Computed values

Formula  Space group  Method  Θ_D (elastic) [K]
PtCuAl  P3m1  PBEsol  318.3
SrMg₂N₂  P3̄m1  PBEsol  596.4
HfMoSi  P3m1  r2SCAN  272.8
AgAl₃  I4/mmm  r2SCAN  330.0